Crystal & Space group & System & Theory & Remark & Result \\
\hline
Ag₃AsS₄ (silver thioarsenate) & Pmn2₁, #31 & biaxially strained by +2% in the (100) plane & DFT-PBEsol & doubtful: the gap is so narrow that the bands may be inverted & harmonic mean of the directional hole effective masses 0.873 m₀ \\
AgBC4N4 & P-43m & +0.8% uniaxial strain along [001] & DFT-r2SCAN & doubtful & harmonic mean of the directional hole effective masses 4.513 m₀ \\
Hf₅TiC₂N₄ & C2/m, #12 & biaxially strained by +1% in the (001) plane & PET-MAD-S 1.6 (machine-learned potential) & - & E_strained − E_unstrained 3.630 meV/atom; mean in-plane normal stress in the tension-positive convention 4.911 GPa \\
K₂SI₃Br₃ & Fmm2, #42 & biaxially strained by +1.6% in the (001) plane & DFT-PBEsol & doubtful & harmonic mean of the directional hole effective masses 0.723 m₀ \\
FePt4AgGa2 & P4/mmm & - & DFT-r2SCAN & not the ground state & density of states within about 0.2 eV of the Fermi energy 0.369 states/eV per atom; spin polarisation of the electronic states near the Fermi level -39.53 %; largest local spin magnetic moment μ_spin 3.283 μB \\
Ni3CuAl2 & P3m1 & +2.4% biaxial strain in the (11-20) plane & HISS & - & calculated band-gap energy 0.00 eV \\
Hf₃GeO & Cmcm, #63 & uniaxially strained by +1.2% along [100] & DFT-r2SCAN & - & density of states within about 0.2 eV of the Fermi energy 0.281 states/eV per atom; E_strained − E_unstrained 1.243 meV/atom; longitudinal stress in uniaxial tension (+) or compression (−) 2.108 GPa \\
Mg₃AuAg₂ & P4/mmm, #123 & - & DFT-r2SCAN & - & a-axis lattice constant 3.321 Å; c 9.657 Å; density ρ 7.571 g/cm^3; mean nearest-neighbour distance 2.836 Å \\
HgPtF6 & R-3 & - & MACE-MPA-0 (machine-learned potential) & - & elastic modulus C44 21.52 GPa; Poisson's ratio (Voigt–Reuss–Hill average) 0.332; polycrystalline longitudinal sound velocity 2.575 km/s; transverse elastic wave velocity in the polycrystal 1.292 km/s; ΘD (elastic) 174.6 K \\
Ba₂TlNbO₆ & Fm-3m, #225 & - & MACE-MPA-0 (machine-learned potential) & without LO-TO splitting & ω_max(Γ) 711 cm⁻¹ \\
Lu₂CuN₃ & Immm, #71 & lattice fixed to that of La₂CuN₃ & DFT-HSE06 & - & calculated band-gap energy 0.00 eV \\
CsCrTe2 & R3m & at 1.5 GPa & DFT (LDA) & - & volume 28.7 A^3/atom \\
CaMnSb₂ & P4/nmm, #129 & biaxially strained by -1.5% in the (001) plane & TASK & - & calculated band-gap energy 0.00 eV \\
Hf₂O₃ (hafnium sesquioxide) & C2/m, #12 & uniaxially strained by +0.75% along [010] & PET-OMAD-S (machine-learned potential) & - & volume 12.6 A^3/atom \\
Ca3Sc2O6 & I4/mmm & - & SG4 & - & conduction-band effective mass 1.48 m₀ \\
Ba₂HfNbSe₆ & P4/mmm, #123 & - & vdW-DF & - & density of states within about 0.2 eV of the Fermi energy 0.323 states/eV per atom \\
Nb₂VPt & P4₂/mmc, #131 & ferromagnetic & HSEsol & - & magnetic moment per atom 0.24 μB/atom \\
TiRuSi & Pnma, #62 & uniaxially strained by -2% along [010] & r2SCAN+D3(BJ) & - & E_strained − E_unstrained 2.396 meV/atom; longitudinal stress in uniaxial tension (+) or compression (−) -2.781 GPa \\
SiF₂O₃S₂ & P3₁21, #152 & - & r2SCAN+D3(BJ) & - & volume 15.1 A^3/atom \\
TaCoNiGa & F-43m, #216 & - & PET-OMat-S (machine-learned potential) & - & formation enthalpy -0.31 eV/atom \\
Ba₂CoCuN & P4/mmm, #123 & - & DFT-PBEsol & without LO-TO splitting & ω_max(Γ) 829 cm⁻¹ \\
HfNbMo₂S₈ & P-6m2, #187 & - & HSE06+D3(BJ) & - & volume 17.9 A^3/atom \\
Ag₂ZnF₄ & I4/mmm, #139 & - & evGW0@r2SCAN & - & calculated min. direct gap 4.711 eV \\
1T-titanium diselenide & P-3m1, #164 & uniaxially strained by -1.5% along [1-100] & HSE06+D3(BJ) & - & density of states within about 0.2 eV of the Fermi energy 0.112 states/eV per atom \\